Ni14O13F2 in R-3m, no. 166 / r²SCAN+U+rVV10 / magnetic moment: 0.00 μB/atom
zinc aluminum selenide in Cmcm, no. 63 / r²SCAN / magnetic moment: 0.00 μB/atom
MnCuSbO4 in Imma, no. 74 / r²SCAN+U / magnetic moment: 0.00 μB/atom
MgMn2Pd3 in P2/m / r²SCAN / magnetic moment: 0.00 μB/atom
TiCuLa2O6 in P21/c, no. 14 / HSE / magnetic moment: 0.00 μB/atom
Bi2B9SeS8 in P-3m1, no. 164 / r²SCAN+rVV10 / magnetic moment: 0.00 μB/atom
Ge2SiP4 in P-3m1 / r²SCAN+rVV10 / magnetic moment: 0.00 μB/atom
HgMg2O3 in C2/m, no. 12 / r²SCAN+rVV10 / magnetic moment: 0.00 μB/atom
HfTa2SiB2O12 in I41md / HSE / magnetic moment: 0.00 μB/atom
Mn3MgTe6 in P-31c, no. 163 / r²SCAN / magnetic moment: 1.10 μB/atom
Ta3SrO4 in Ama2, no. 40 / r²SCAN / magnetic moment: 0.00 μB/atom
ZnCoMn2 in P42/mnm, no. 136 / r²SCAN / magnetic moment: 0.00 μB/atom
CuAgY2O4 in P-6m2, no. 187 / r²SCAN / magnetic moment: 0.00 μB/atom
Ga2Si in Pmma / r²SCAN / magnetic moment: 0.00 μB/atom
AuPSe4 in P-1 / rev-vdW-DF2 / magnetic moment: 0.00 μB/atom
ZnFe8Nb3 in R3m, no. 160 / r²SCAN / magnetic moment: 0.00 μB/atom
GeS3 in P1, no. 1 / r²SCAN+rVV10 / magnetic moment: 0.00 μB/atom
IrCa3O6 in P21/c, no. 14 / HSE / magnetic moment: 0.00 μB/atom
BaTiS3 in Pnma / r²SCANh / magnetic moment: 0.00 μB/atom
TiNi2BiO6 in P31c, no. 159 / r²SCAN+U+rVV10 / magnetic moment: 0.00 μB/atom
TiCaC in P4/nmm, no. 129 / r²SCAN (remark: the magnetic order is undecided) / magnetic moment: 0.00 μB/atom
Ba3SbI3 in Pm-3m, no. 221 / HSEsol / magnetic moment: 0.00 μB/atom
VBaSe4 in Pc, no. 7 / r²SCAN / magnetic moment: 0.00 μB/atom
Sc3BSe6 in P-3 / r²SCAN+rVV10 / magnetic moment: 0.00 μB/atom
Pb3Y5 in P63/mcm, no. 193 / r²SCAN+rVV10 (remark: the magnetic order is undecided) / magnetic moment: 0.04 μB/atom
Fe2HfLa in Pmm2, no. 25 / r²SCAN (remark: the magnetic order is undecided) / magnetic moment: 0.00 μB/atom
Ga2Mo4Ti in Pm, no. 6 / r²SCAN / magnetic moment: 0.00 μB/atom
Zn3O5C in P1, no. 1 / r²SCAN+rVV10 / magnetic moment: 0.00 μB/atom
Ti3SiO6 in P212121, no. 19 / r²SCAN+U / magnetic moment: 0.00 μB/atom
CuY3As2O2 in Pnma, no. 62 / r²SCAN+rVV10 / magnetic moment: 0.00 μB/atom
Be3ScP3 in P63/mmc, no. 194 / r²SCAN / magnetic moment: 0.00 μB/atom
InScBaTe4 in I-4, no. 82 / r²SCAN+rVV10 / magnetic moment: 0.00 μB/atom